First-principles data

Q: What does HSE give for monoclinic TlAlTe2 (C2/m)?
A: The computed smallest direct gap is 1.44 eV, the computed band gap including spin-orbit coupling is 1.05 eV and the computed minimum direct band gap with spin-orbit coupling is 1.22 eV.